compound, symmetry, case, theory, remark, highest Γ-point phonon frequency [1/cm]
hexagonal InGaO3, P63/mmc, -1.6% uniaxial strain along [0001], DFT-PBEsol, without LO-TO splitting, 668